First-principles data

formula	case	method	remark	log10 of the pseudo-first-order Eyring rate constant per bond in s⁻¹ at 80 °C and 1 mol/L etchant
aqueous oxidation of the Ge-Ge bond of GeH2-Ge on an edge of a ten-atom cage cut from germanium and capped with H, as on a (100) face (a cluster model of germanium) by H2O2	3 further explicit waters, etchant at 1 mol/L, one-step oxidation	PBE0-D3(BJ)/SMD//B3LYP-D4	this method missed its lab check; the change with temperature is unreliable; B3LYP-D4 and ωB97M-V disagree, so the saddle may be misplaced; ωB97M-V's barriers for Ge and SiGe are far above those from measured etch rates	-10.6